DFT results

When Hf3Ta2S3Se7 (space group P3m1) is calculated with HSE06+D3(BJ), the density of states within about 0.4 eV of the Fermi level is 0.263 states/eV per atom.

When orthorhombic La2Ti3MnB4 (space group C222) is calculated with DFT-PBEsol, the density of states within about 0.4 eV of the Fermi level is 0.912 states/eV per atom and the energy of mixing from LaMn2B2 and LaTi2B2 in the I4/mmm structure is 30.54 meV/atom.